DFT results

Q: What does DFT-r2SCAN give for NbBiO₄ (Cmc2₁)?
A: The net magnetic moment is 0.0 μB/atom.

Q: What does DFT-r2SCAN give for CsCN (R3m)?
A: The density is 3.46 g/cm³, the energy above competing phases is 89 meV/atom and the cohesive energy is 4.74 eV/atom.
In the lab, CsCN (Pm-3m) shows a density of 3.34 g/cm³.